Compound; Symmetry; Case; Method; Directionally averaged hole effective mass (harmonic mean) [m_0]
BaSrHf₂O₆; No. 44; at the lattice parameters of BaSrTi₂O₆; PBEsol; 0.779
jadeite (NaAlSi₂O₆); -; under biaxial strain of +1.5% in the (001) plane; PBE+D3(BJ); 2.567